Calculated properties

| Compound | Symmetry | Functional | E$_f$ [eV atom⁻¹] |
|---|---|---|---|
| Ba3Ca4H12BrCl | I4mm | r2SCAN meta-GGA | -0.91 |